p(2×2) asymmetric-dimer structure of clean Si(100), BCl3 adsorbed, lateral cell area: 1.18 nm² / r2SCAN+rVV10 / ΔE_ads for the molecularly adsorbed state (negative = stable): -1.00 eV